Q: What does RPBE ΔSCF on r²SCAN+rVV10 geometries give for a surface W atom (bonded to 10 W, and to N of the adsorbate; level with the adsorbate-free surface's top heavy atom; one of 4 alike) beside adsorbed atomic N on clean W(110) (coverage 0.88 per nm²) (remark: its lab check passed, but had no case like this)?
A: The W 4f7/2 core-level binding energy (CLBE, Fermi-level reference, aligned to one measured peak) is 31.39 eV and the W 4f7/2 BE shift from the substrate signal is 0.00 eV.